{"formula": "Sr₁₇O₁₆(O₂)", "sg": "#187", "xc": "a learned potential, on slabs that it relaxed and DFT didn't", "Wulff-averaged surface energy from slabs optimized by a machine learning interatomic potential without DFT relaxation [J/m2]": 0.95, "area fraction of the dominant facet family in the Wulff shape (MLIP-relaxed slabs, no DFT relaxation) [%]": 36, "flatness of the equilibrium crystal shape from slabs relaxed with a machine-learning potential rather than DFT": 1.18, "elongation of the Wulff polyhedron based on surface slabs relaxed by a machine-learned force field instead of DFT": 1, "ECS sphericity from MLFF-relaxed slabs without DFT relaxation": 0.94}
{"formula": "HfP₂S₆", "sg": "#146", "xc": "DFT-r2SCAN", "calculated density [g/cm^3]": 3.22, "decomposition energy (negative if stable) [meV per atom]": 12, "energy of cohesion [eV per atom]": 4.22}
{"formula": "FeSiTe₃", "sg": "#148", "xc": "r²SCAN+rVV10", "calculated density [g/cm^3]": 5.57, "decomposition energy (negative if stable) [meV per atom]": 83, "energy of cohesion [eV per atom]": 3.49}
{"formula": "SrMg15O16", "sg": "Im-3m", "xc": "DFT-r2SCAN", "calculated density [g/cm^3]": 3.73, "decomposition energy (negative if stable) [meV per atom]": 80, "energy of cohesion [eV per atom]": 5.17}
{"formula": "Cu3O2(O2)", "sg": "P-1", "case": "(012) surface", "xc": "r²SCAN+U+rVV10", "surface formation energy [J/m2]": 1.56}
{"formula": "InTe", "sg": "#187", "xc": "the study of doping limits (r²SCAN+rVV10, against HSE06's band edges)", "VBM-referenced Fermi energy at the hole-doping limit [eV]": -0.70}
{"formula": "Ba₅Ge₃O", "sg": "#130", "xc": "r²SCAN+rVV10", "remark": "the magnetic order is undecided", "maximum local magnetic moment [Bohr magnetons]": 0.12, "magnetization [T]": 0.06, "absolute value of the spin polarization at EF [%]": 15}
{"formula": "MgSc₂O₄", "sg": "#227", "xc": "G₀W₀@r²SCAN", "bandgap calculated with G0W0 [eV]": 6.81}
{"formula": "Sc₆Os₆Ga₁₆Sn", "sg": "#225", "xc": "DFT-r2SCAN", "bulk elastic modulus [GPa]": 125}
{"formula": "Cu₂HgSnSe₂S₂", "sg": "#5", "xc": "DFT-HSE06", "ΔHf [eV per atom]": -0.40}
{"formula": "Tl₃(SeO₄)₂", "sg": "#166", "xc": "r²SCAN+rVV10", "magnetic moment [μB/atom]": 0.00}
{"formula": "Ag₁₁MnGeAs₃Se₁₆", "sg": "#8", "xc": "r²SCAN+rVV10", "remark": "the magnetic order is undecided", "maximum local magnetic moment [Bohr magnetons]": 4.26, "magnetization [T]": 0.07, "magnetic energy difference ΔE = E_other − EFM (lowest-energy other order) [meV per magnetic atom]": -4}
{"formula": "LiCu₃Ti₂O₆", "sg": "#12", "xc": "vdW-DF-cx", "calculated smallest direct band-gap energy Eg,dir [eV]": 1.30}
{"formula": "HfRe2N6", "sg": "I41/amd", "xc": "DFT-HSE06", "calculated smallest direct band-gap energy Eg,dir [eV]": 1.22, "calculated band gap including spin-orbit coupling [eV]": 1.16}
{"formula": "Y₃BO₆", "sg": "#36", "xc": "DFT-r2SCAN", "calculated density [g/cm^3]": 5.10, "decomposition energy (negative if stable) [meV per atom]": 76, "energy of cohesion [eV per atom]": 7.11}
{"formula": "Lu₄SbAs₃H", "sg": "#8", "case": "spin-restricted", "xc": "r²SCAN+rVV10", "calculated electronic band gap [eV]": 0.00}